DFT results

r2SCAN gives Li2SiF6 (P321) a static relative permittivity of 6.1.
HISS predicts that C14H24Sn2 (C2/m) (on the lattice of C14H24Ge2) has a calculated Eg (direct) of 6.065 eV and a hole conductivity effective mass (directional harmonic mean) of 2.303 mₑ.